Compound	Space group	Case	Method	Remark	Result
AlRu	Pm-3m, No. 221	carbon atoms inserted at random interstitial positions, 11.8 for every 100 atomic sites of the perfect crystal	DFT-PBEsol	-	typical nearest-neighbour C–C separation 3.58 Å; typical nearest-neighbor distance from C to Al 1.93 Å; typical nearest-neighbor distance from C to Ru 2.03 Å; typical nearest-neighbour Al–Al separation 2.71 Å; typical nearest-neighbor distance from Al to Ru 2.52 Å; typical nearest-neighbour Ru–Ru separation 2.92 Å
V_O+2H complex in a-InGaZnO (In:Ga:Zn = 1:2:1)	-	avg. over sites	HISS	a learned potential made the glass; not checked against measurements; a larger cell would probably lower r2SCAN's barrier at some sites	lowest single-step E$_{a}$ (2 M–H → H$_{2}$, q = 0) 1.47 eV
an O vacancy holding one H in amorphous In-Ga-Zn oxide (In:Ga:Zn = 1:4:1)	-	mean over 3 sites with 2 Ga + 1 Zn around the site	hybrid DFT (HSE06)	a learned potential made the glass; not checked against measurements; leaves out levels buried in the valence band; some of its traps are shallow in r2SCAN, and may ionise in a larger cell	E$_{KS}$ − E$_{CBM}$ for the filled defect level, q = -1 -1.35 eV
bare monoclinic ZrO2(-111)	-	reaction Zr(tfac)* + Htfac(g) → Zr(tfac)2* + H* (on O) (tfac = trifluoroacetylacetonate) at a top Zr atom (originally bonded to 6 O), 1.33 nm² cell	r2SCAN+rVV10	not checked against measurements; a state may be metastable; crowded by its periodic images	energy of reaction for ligand uptake -2.10 eV
amorphous InGaZnO$_{4}$ (a-InGaZnO$_{4}$)	-	Ga atom (bonded to 5 O; 3.95 Å from the defect) at an O vacancy (charge +2; the missing O was bonded to 1 Ga and 2 Zn; nearest metals Zn at 2.2 Å, Ga at 2.5 Å, Zn at 2.8 Å, Ga at 3.1 Å and Ga at 3.5 Å)	HSE06 on r2SCAN geometries	such values missed their lab check; a learned potential made the glass	C_Q(⁷¹Ga) 25.1 MHz
gas-phase dissociative ionization e⁻ + SiH3Et → SiH3 + C2H5⁺ + 2 e⁻	-	-	r2SCAN-D4//ωB97X-D3(BJ)	not checked against measurements	thermodynamic threshold (T = 0 K) 11.52 eV
amorphous Si3N4 with 4.3 NH2 and 4.3 NH per nm²	-	intact adsorbed ZrCl4, coverage 0.86 per nm²	r2SCAN on r2SCAN+rVV10 geometries	one small patch, and a learned potential made the glass; the surface is metastable, as it has a lower form	vacuum-level shift upon adsorption (vs. the adsorbate-free surface) 1.72 eV
FeBr$_{2}$(CO) → FeBr$_{2}$ + CO (gas phase)	-	-	PBE0-D3(BJ)//ωB97X-D3(BJ)	not checked against measurements	bond dissociation energy D_0 0.61 eV
wurtzite AlN with Zn on 8.33% of the cation sites and O on 8.33% of the anion sites	-	stress-free, one quasi-random Al44Zn4N44O4 cell	DFT (r2SCAN)	not checked against measurements	a-axis lattice constant 3.117 Å; cell length c 4.998 Å
MoSi$_{2}$	I4/mmm, No. 139	C11b-type, [001] tensile loading, transverse and shear stresses relaxed	DFT (r2SCAN)	this method missed its lab check; in r2SCAN an instability sets in before the peak	ideal tensile strength (ITS, first local maximum in true stress) 38.0 GPa; normalised ideal strength σ$_{id}$/E 0.075
4H-CSi	P6$_{3}$mc, No. 186	Co interstitial, most stable configuration on the diffusion path	DFT (r2SCAN)	not checked against measurements	ΔV$_{rel}$ (q = +1, E$_{F}$ = E$_{V}$) 8.1 Å³; relaxation volume in charge state +1 with the Fermi level at the conduction band minimum 8.5 Å³
cyclic surface species cyclo[CH$_{2}$CH$_{2}$CHCHCH] on the mixed aluminum/rhodium-terminated RhAl(110) face	-	-	RPBE//rev-vdW-DF2	the same calculation in rev-vdW-DF2 missed its lab check	formation energy ΔE$_{f}$ with respect to gaseous CH$_{4}$ and H$_{2}$ 5.93 eV
gas-phase dissociative ionization e⁻ + Sb(vinyl)3 → Sb(vinyl)2⁺ + C2H3 + 2 e⁻	-	-	B2GP-PLYP-D3(BJ)//ωB97X-D3(BJ)	not checked against measurements	thermodynamic threshold (T = 0 K) 9.81 eV
second transition state in the aqueous cleavage of the Si-O bond of SiF2-O in the ring SiF2O(SiH2O)4 (a cluster model of SiO2) by water (helped by H3PO4)	-	3 further explicit waters, etchant at 1 mol/L, associative path; at this point: H transfer	B3LYP-D4/C-PCM	-	Si–O(leaving group) distance 1.833 Å; abs(ν$_{imag}$) 570 1/cm
α-cristobalite SiO$_{2}$(101) surface with 4.9 single silanol groups per nm²	-	band of the C-H stretch of CH bonded to two C and Ru (4 modes per cell) at the reacting site after the step O-H* + Ru(EtCp)(dmpd) → O-Ru(EtCp)* + Hdmpd (dmpd = 2,4-dimethylpentadienyl), 1.6 nm² per periodic cell	DFT-PBEsol	such values missed their lab check in r2SCAN+rVV10; the product may have lower forms	harmonic band position averaged over modes with intensities as weights 3122 1/cm
the gas-phase dissociation HOCO → CO2 + H	-	parent molecule: hydroxyformyl radical	PBE0-D3(BJ)//ωB97X-D3(BJ)	not checked against measurements	bond dissociation energy D_0 -0.01 eV
InP	F-43m	under a constant hydrostatic pressure of 4 GPa, in tension along [100], other stresses relaxed, stress and strain counted from the hydrostatic state	RPBE	-	tensile stress (true) at 15% extension 10.3 GPa; tensile stress (true) at 17.5% extension 12.2 GPa; tensile stress (true) at 20% extension 14.0 GPa; tensile stress (true) at 22.5% extension 15.6 GPa; tensile stress (true) at 25% extension 17.0 GPa
amorphous HfO$_{2}$ surface with an OH density of 6.7 nm⁻²	-	reaction O-H* + HfCp(NMe2)3 → O-Hf(C5H5)(NMe2)2* + HNMe2 (HfCp(NMe2)3 = (cyclopentadienyl)tris(dimethylamido)hafnium) at a full inhibitor layer of bis(dimethylamino)dimethylsilane (bound by SiMe2(NMe2)2 + H* → SiC4H12N* + C2H7N; 1.7 per nm²), in-plane cell area 1.19 nm²	HSE06-D3(BJ)//r2SCAN+rVV10	not checked against measurements; one patch of a glass that a learned potential made	transition-state level, with the zero of energy at the separated reactants 1.09 eV; activation barrier from the adsorbed state 1.99 eV; increase in TS energy caused by the inhibitor, relative to the uninhibited surface, each at its best site 2.84 eV
rock salt AlN with Mg on 16.7% of the cation sites and Zr on 16.7% of the cation sites	-	stress-free, one quasi-random Al32Mg8Zr8N48 cell	DFT-PBEsol	the same calculation in HSE06 missed its lab check	theoretical E$_{gap}$ (counting any defect levels) 1.50 eV
HfF$_{4}$(100) with a single HfF$_{4}$ unit added	-	ligand transfer F* + SiHCl(CH3)2 → Cl* + SiHF(CH3)2, which hands Cl to the added Hf atom (originally bonded to 6 F), 1.52 nm² slab cell	RPBE//r2SCAN+rVV10	r2SCAN+rVV10 missed its lab check on barriers	activation energy from the adsorbed state 0.74 eV; relative energy of the transition state, with the separated reactants as zero 0.76 eV; activation energy of the reverse reaction, measured from the adsorbed products 0.83 eV; overall activation energy with desorption included, taken as the largest climb from any state to a later one 0.76 eV
aqueous Si-Si bond oxidation reaction Si(SiH$_{3}$)F$_{2}$-SiH$_{3}$ + Cl$_{2}$ (cluster model of silicon)	-	with 3 extra water molecules treated explicitly, 1 mol L⁻¹ etchant, oxidation via a multistep mechanism	LC-ωPBE-D3(BJ)/SMD//B3LYP-D4	this method missed its lab check; the change with temperature is unreliable	log₁₀(k$_{TST}$/s⁻¹) per bond (80 °C, [etchant] = 1 M) 1.5
P + Cd system (two neutral atoms in free space)	-	lowest state found, E(AB) − E(A) − E(B)	scalar-relativistic ωB97M-V	not checked against measurements	interaction energy at a separation of 0.25 Å 7752.0 eV; interaction energy at a separation of 0.3 Å 5155.3 eV; interaction energy at a separation of 0.35 Å 3583.8 eV; interaction energy at a separation of 0.4 Å 2515.4 eV; interaction energy at a separation of 0.45 Å 1806.3 eV; interaction energy at a separation of 0.5 Å 1331.7 eV
(10-10) face of AlN with no preadsorbed species	-	etch step CHF3(g) → CF2 (near the surface, with no covalent bond to it) + F (on 1 Al) + H (on 1 N) (CHF3 breaking its C-F bond), A$_{cell}$ = 0.93 nm²	RPBE//r2SCAN+rVV10	not checked against measurements	adsorption energy E$_{ads}$ before reaction (negative = exothermic) -0.02 eV; ΔE$_{rxn}$ from isolated reactants to product -0.88 eV
random zinc-blende GaAs0.25Sb0.75 alloy	-	-	DFT (r2SCAN)	-	lattice parameter (a) 6.015 Å; As-Ga bond length (average) 2.497 Å; Ga-Sb bond length (average) 2.643 Å
B + C system (two neutral atoms in free space)	-	lowest state found, a positive value means C is the positive end of the dipole	scalar-relativistic r2SCAN	-	dipole moment with the atoms 0.25 Å apart 1.26 D; dipole moment with the atoms 0.3 Å apart 0.97 D; dipole moment with the atoms 0.35 Å apart 0.76 D; dipole moment with the atoms 0.4 Å apart 0.60 D; dipole moment with the atoms 0.45 Å apart 0.48 D; dipole moment with the atoms 0.5 Å apart 0.41 D
clean copper (111) surface	-	reaction Hf(OtBu)4 → C16H35HfO4* + H* (by C-H scission; Hf(OtBu)4 = tetrakis(tert-butoxo)hafnium) at a full inhibitor layer of pyridine (bound by pyridine → C5H4N* + ½ H2; 4.7 per nm²), less one molecule per cell,, in-plane cell area 1.48 nm²	rev-vdW-DF2//r2SCAN+rVV10	not checked against measurements	transition-state level, with the zero of energy at the separated reactants 1.15 eV; activation barrier from the adsorbed state 1.94 eV; increase in TS energy caused by the inhibitor, relative to the uninhibited surface, each at its best site 0.68 eV; reaction energy to the adsorbed products, relative to the separated reactants 0.80 eV
Pca2₁ ZrO$_{2}$ with Al on 6.25% and W on 3.12% of the cation sites	-	mechanically free, single Zr$_{29}$Al$_{2}$WO$_{64}$ SQS, monodomain, long axis as 1, polarization as 3, sign of P taken from the fluorite reference	DFT (r2SCAN)	not checked against measurements; uncertain, as one strain is very soft	33 component of the piezoelectric strain tensor d -3.3 pm/V; 31 component of the piezoelectric strain tensor d -8.3 pm/V; 32 component of the piezoelectric strain tensor d -3.0 pm/V; 15 component of the piezoelectric strain tensor d -10.6 pm/V; 24 component of the piezoelectric strain tensor d 12.7 pm/V
gaseous Ru(Me-amd)(CO)	-	name: carbonyl(N,N'-dimethylacetamidinato)ruthenium	ωB97M-V//ωB97X-D3(BJ)	-	weight of Ru-centered 4d orbitals in the vertical-ionization hole orbital 65 %; weight of N-centered 2p orbitals in the vertical-ionization hole orbital 28 %; √⟨r²⟩ of the orbital emptied upon vertical ionization 1.6 Å
amorphous indium gallium zinc oxide with an atomic ratio of In:Ga:Zn = 1:1:2	-	Zn atom (bonded to 4 O; 3.52 Å from the defect) at interstitial H (charge -1; as a hydroxyl; nearest metals Zn at 2.5 Å, Zn at 2.6 Å, Ga at 2.9 Å, In at 3.4 Å and Ga at 3.5 Å)	DFT (r2SCAN)	not checked against measurements; a learned potential made the glass; metals trap two of the electrons, and in HSE06 such forms are almost never as stable as charge +1; without the cell's charged background, about 0.2 eV higher per unit of positive charge; with the core hole its sign may differ	Zn 1s XPS binding energy shift (initial-state approximation) referenced to the mean of all Zn sites in the defect-free film 0.08 eV; initial-state chemical shift of the Zn 1s XPS binding energy from the same atom's defect-free value -0.01 eV
bond scission of adsorbed CH$_{3}$C(O)O that gives CH$_{2}$C(O)O* and H* on ruthenium (10-15)	-	-	harmonic transition-state theory on rev-vdW-DF2	this method missed its lab check on barriers	log10(k$_{1}$/s⁻¹), forward step, T = 200 °C 3.3; log10(k$_{1}$/s⁻¹), forward step, T = 300 °C 4.8; log10(k$_{1}$/s⁻¹), forward step, T = 400 °C 5.8; log10 of the reverse rate constant in s⁻¹ at 300 °C, per site at unit coverages 6.4
La$_{2}$Ni$_{3}$	Cmce, No. 64	crystal structure from r2SCAN, cell edges a, c, b in order of increasing length	LAK + Boltzmann transport with a constant mean free path	not checked against measurements	three-axis average of the transverse orbital MR at a field-mean free path product of 100 T nm 2.0 %; three-axis average of the transverse orbital MR at a field-mean free path product of 1000 T nm 55 %; ordinary (orbital) longitudinal magnetoresistance averaged over three axes at a field–mean-free-path product of 100 T nm 0.84 %; ordinary (orbital) longitudinal magnetoresistance averaged over three axes at a field–mean-free-path product of 1000 T nm 16 %
Ru(0001) (bare) versus SiOCH, represented by methylated amorphous SiO$_{2}$ with 2.8 Si–CH$_{3}$ and 1.4 OH per nm²	-	initial uptake of tricarbonyl(2,3-dimethylbutadiene)ruthenium after the inhibitor butanal (100 Pa; a layer with a one-molecule gap in each cell wherever it stays), under 10 Pa of precursor	transition-state theory on optB88-vdW//r2SCAN+rVV10 (no better than guessing on published processes)	r2SCAN+rVV10 missed its lab check on sticking probabilities; first steps on ideal surfaces, not a film's selectivity; one patch of a glass that a learned potential made; the limits are for a further step that takes 1 s or no time; the slab may have a lower form; this approach missed its lab check on selectivity; uptake on Ru(0001) may be too high; uptake on SiOCH may be too low	lower bound on log10(r$_{uptake}$ on Ru(0001) / r$_{uptake}$ on SiOCH) at 250 °C 9.7; lower bound on log10(r$_{uptake}$ on Ru(0001) / r$_{uptake}$ on SiOCH) at 350 °C 9.0; upper end of the range of log10(rate on Ru(0001) / rate on SiOCH) for uptake at 250 °C 11.5; upper end of the range of log10(rate on Ru(0001) / rate on SiOCH) for uptake at 350 °C 11.5